Computed values

conversion of AlCl* + H* to Al* + HCl* over the molybdenum (110) surface by harmonic transition-state theory on r²SCAN+rVV10//rev-vdW-DF2 (remark: the same calculation in rev-vdW-DF2 missed its lab check on barriers; a lower path, on which other bonds change too, may exist; a much lower path may exist) -> log10 k_fwd (s⁻¹ per site, unit coverages) at 200 °C -21.6, log10 k_fwd (s⁻¹ per site, unit coverages) at 300 °C -15.2, log10 k_fwd (s⁻¹ per site, unit coverages) at 400 °C -10.7, lg(k_rev/s⁻¹) at 300 °C, site-normalised, unit coverages 4.4
splitting of the cyclic adsorbate CH₂CHCHCHCHCH into adsorbed C₆H₆ and one hydrogen adatom on the (101̄1) face of ruthenium by harmonic transition-state theory on optB88-vdW//rev-vdW-DF2 (remark: the same calculation in rev-vdW-DF2 missed its lab check on barriers; the saddle is mainly another motion than the bond's breaking) -> log10(kf/s⁻¹) at 200 °C 9.1, log10(kf/s⁻¹) at 300 °C 9.7, log10(kf/s⁻¹) at 400 °C 10.1, lg(k_rev/s⁻¹) at 300 °C, site-normalised, unit coverages 3.1